Q: What does PET-OMAD-S (machine-learned potential) give for HfZrTi2O8 in P1, no. 1?
A: The mixing energy relative to HfTiO4 and ZrTiO4 in the P21 structure is 0.374 meV atom⁻¹.